First-principles data

hexagonal Ga2InLa6 (P-62m) by vdW-DF3-opt1 → density of states within about 0.2 eV of the Fermi level 0.938 states/eV per atom
triclinic IrLi2Br2Cl4 (P-1), -1% biaxial strain in the (001) plane by r2SCAN+D3(BJ) → density of states within about 0.2 eV of the Fermi level 0.764 states/eV per atom, energy relative to the unstrained cell 1.003 meV/atom, mean in-plane stress, positive in tension -0.673 GPa